At the DFT-LDA level, LiCdH<sub>2</sub> in P4/mmm (at 10 GPa) shows an electronic density of states near the Fermi level (within about 0.2 eV) of 0.143 states/eV per atom.

According to DFT-LDA, Cu<sub>2</sub>Au<sub>2</sub>TeSe in Amm2 has an electronic density of states near the Fermi level (within about 0.2 eV) of 0.108 states/eV per atom.